According to HSE06, HfPt3Sc2 (Immm) has a lowest ω_opt(Γ) (< 0 if imaginary) of 65.80 1/cm. At the MACE-MPA-0 (machine-learned potential) level, NbSi8W3 (Pmmm) shows a lowest ω_opt(Γ) (< 0 if imaginary) of 113.8 1/cm. According to HSE06, GeSc3Se2 (Immm) (under uniaxial strain of +3% in the [100] direction) has a lowest ω_opt(Γ) (< 0 if imaginary) of 108.6 1/cm. At the HSE06 level, KLaRbTe4Y (P2/m) ((001) plane strained biaxially by +1.6%) shows a lowest ω_opt(Γ) (< 0 if imaginary) of 47.30 1/cm. At the HSE06 level, orthorhombic LaGaO3 (Pnma) shows a lowest ω_opt(Γ) (< 0 if imaginary) of 77.29 1/cm. At the MACE-MPA-0 (machine-learned potential) level, ordered Cd0.2Hg0.6Zn0.2S (R3m) shows a lowest ω_opt(Γ) (< 0 if imaginary) of 21.26 1/cm. At the PET-MAD-S 1.6 (machine-learned potential) level, ordered ZnSnS0.5SeTe0.5 (Pmm2) shows a lowest ω_opt(Γ) (< 0 if imaginary) of -118.0 1/cm. At the PBEsol level, IrPtSn4 (P4/mmm) shows a lowest ω_opt(Γ) (< 0 if imaginary) of 85.43 1/cm, a phonon-induced electrical resistivity parallel to the basal plane at 300 K of 9.644 μΩ-cm, a phonon contribution to the c-axis resistivity at 300 K of 11.47 μΩ-cm, a λ of 0.232 and an electronic mean free path at T = 300 K of 19.82 nm. According to PBEsol, Mg5O6Zn (P-4m2) (under 6 GPa pressure) has a lowest ω_opt(Γ) (< 0 if imaginary) of 120.4 1/cm, an average κL at 300 K of 22.25 W/(m·K), a lattice contribution to the thermal conductivity normal to the c axis at 300 K of 21.37 W/(m·K), a κph ∥ c at 300 K of 24.02 W/(m·K) and a mean phonon thermal conductivity κph at 300 K, excluding phonon-isotope scattering of 23.19 W/(m·K). At the PBEsol level, GeN2Zn (I-42d) ((001) plane strained biaxially by +0.5%) shows a lowest ω_opt(Γ) (< 0 if imaginary) of 165.8 1/cm. According to r2SCAN, BiLu2O2PPd2 (P4mm) has a lowest ω_opt(Γ) (< 0 if imaginary) of 34.34 1/cm. At the r2SCAN level, MgCd2HgS4 (I-42m) shows a lowest ω_opt(Γ) (< 0 if imaginary) of 41.86 1/cm, a relative permittivity εr (electronic contribution, averaged over directions) of 5.498 and a zero-frequency electronic refractive index (directional average) of 2.345.